First-principles data

crystal & space group & system & theory & magnetic moment [μ_B/atom] \\
\hline
Cu4CrF7 & R3m & - & r2SCAN & 0.00 \\
Mn2Cu3Ni3 & P4mm & - & LDA & 1.11 \\
MnFe2Co3Ni6 & Pmm2 & on the lattice of MnFe2Pt3Ni6 & PBE & 1.48 \\
orthorhombic CoPtFe$_2$ & Pmmm, orthorhombic & - & LDA & 1.29 \\
CsScV2O7 & Pmc21 & - & PBE+U & 0.00 \\
monoclinic VLi$_5$Si$_2$O$_8$ & C2, monoclinic & - & r2SCAN & 0.12 \\
orthorhombic NiCo$_7$ & Pmm2, orthorhombic & +0.75% biaxial strain in the (001) plane & PBEsol & 1.46 \\
rhombohedral MnNi$_3$Cs$_2$F$_{12}$ & R$\bar{3}$m, rhombohedral & - & r2SCAN & 0.50 \\